{"compound": "Si2GeO6", "space_group": "C222", "method": "HSE06@PBE", "calculated E_gap [eV]": 6.66}
{"compound": "Ba1 Ca1 Cu1 O3 (100)", "space_group": "C2/m, #12", "system": "6.2 Å film", "method": "PBEsol+DMFT", "calculated E_gap [eV]": 0.00}
{"compound": "CaFeC", "system": "(100) film, about 12 Å thick (on the ordered crystal's own axes), with Y for the outermost Ca", "method": "DFT-PBEsol", "calculated E_gap [eV]": 0.00}
{"compound": "Fe3As", "space_group": "P63/mmc", "system": "(10-10) surface, 13.0 Å film", "method": "PBEsol+SOC", "calculated E_gap [eV]": 0.00}
{"compound": "Co1 Sc2 Si2", "space_group": "P4/mbm, #127", "method": "r2SCAN+rVV10", "calculated E_gap [eV]": 0.00}
{"compound": "Bi1 Ga1 O4", "space_group": "Cmmm, #65", "method": "DFT-HSE06", "calculated E_gap [eV]": 1.05}
{"compound": "Ag8Ge", "system": "(100) film, about 9 Å thick, with Au for the outermost Ag", "method": "DFT-r2SCAN", "calculated E_gap [eV]": 0.00}
{"compound": "Mo9 Nb2 Ta1", "space_group": "Immm, #71", "method": "DFT (LDA)", "calculated E_gap [eV]": 0.00}
{"compound": "Ge2 Ru1 Sc6 (101̄0)", "space_group": "P6̄2m, #189", "system": "12.5 Å film", "method": "DFT-HSE06", "calculated E_gap [eV]": 0.00}
{"compound": "Ge1 Si1 Ti1 Zr1 (010)", "space_group": "Pm, #6", "system": "5.5 Å film", "method": "DFT-PBEsol", "calculated E_gap [eV]": 0.00}
{"compound": "BaMgAgGe2", "space_group": "I-4m2", "system": "(100) surface, 4.5 Å film", "method": "DFT-HSE06", "calculated E_gap [eV]": 0.00}
{"compound": "I2 Se2 Zr1", "space_group": "C2/m, #12", "system": "freestanding sheet, 2 layers", "method": "HSE03+SOC", "calculated E_gap [eV]": 1.76}
{"compound": "Cd2 S1 Se1", "space_group": "I4₁/amd, #141", "method": "HISS", "calculated E_gap [eV]": 1.04}
{"compound": "NiAs-type CoSb (112̄0)", "system": "9.6 Å film", "method": "DFT-PBEsol", "calculated E_gap [eV]": 0.00}
{"compound": "Nb2 Pb1 Sn2 Ti1 Zr3", "space_group": "Amm2, #38", "method": "DFT-HSE06", "calculated E_gap [eV]": 0.00}
{"compound": "TaAg", "space_group": "Pm-3m", "method": "HSE03", "calculated E_gap [eV]": 0.00}
{"compound": "Mg4 Mn1 S1 Te4 (100)", "space_group": "I4̄, #82", "system": "4.9 Å film", "method": "DFT-r2SCAN", "calculated E_gap [eV]": 1.68}
{"compound": "HfAg", "system": "(001) film, about 13 Å thick, with Ta for the outermost Hf", "method": "DFT-PBEsol", "calculated E_gap [eV]": 0.00}
{"compound": "FeRhPd", "space_group": "P4/nmm", "system": "(100) surface, 6.7 Å film", "method": "DFT-HSE06", "calculated E_gap [eV]": 0.00}
{"compound": "Au4 Cu2 Zn3", "system": "slab model of the (001) surface, about 12 Å thick (on the ordered crystal's own axes)", "method": "HISS", "calculated E_gap [eV]": 0.00}
{"compound": "Ge2 N4 Si1", "space_group": "R3m, #160", "method": "B3LYP", "calculated E_gap [eV]": 3.69}
{"compound": "Sb3 Se8 V1", "space_group": "R3̄m, #166", "system": "freestanding sheet, 2 layers", "method": "v2-sregTM", "calculated E_gap [eV]": 0.00}
{"compound": "S3 Se1 Zr2", "space_group": "Pmn2₁, #31", "system": "freestanding sheet, 1 layer", "method": "HSE06+D3", "calculated E_gap [eV]": 1.61}
{"compound": "CoSe2", "space_group": "P-3m1", "system": "sheet, 3 layers", "method": "DFT-HSE06", "calculated E_gap [eV]": 0.00, "lab value": "bulk CoSe2 (phase not stated): band gap 0 eV (a metal, no gap)"}
{"compound": "Au4 Cu5 Ni1 (110)", "space_group": "P4/mmm, #123", "system": "8.2 Å film", "method": "DFT-HSE06", "calculated E_gap [eV]": 0.00}
{"compound": "O2 Ti1", "system": "slab model of the (001) surface, about 7 Å thick", "method": "DFT-PBEsol", "calculated E_gap [eV]": 1.54}
{"compound": "Co2 Fe5 Ni1 Pt2", "space_group": "P4mm, #99", "method": "DFT-HSE06", "calculated E_gap [eV]": 0.00}
{"compound": "O8 Ru2 Ta1 V1", "space_group": "Imm2, #44", "method": "DFT-HSE06", "remark": "doubtful", "calculated E_gap [eV]": 0.32}
{"compound": "Se3 Ta2 (010)", "space_group": "P2₁/m, #11", "system": "5.0 Å film", "method": "DFT-HSE06", "calculated E_gap [eV]": 0.98}
{"compound": "TlCuZrSe3", "space_group": "Cmcm", "method": "HISS+SOC", "calculated E_gap [eV]": 1.31}
{"compound": "Mo2 P1", "space_group": "I4/mcm, #140", "method": "AM05", "calculated E_gap [eV]": 0.00}
{"compound": "Hg3Zn2Te5", "space_group": "R3m", "system": "(11-20) surface, 6.7 Å film", "method": "DFT-PBEsol", "calculated E_gap [eV]": 1.07}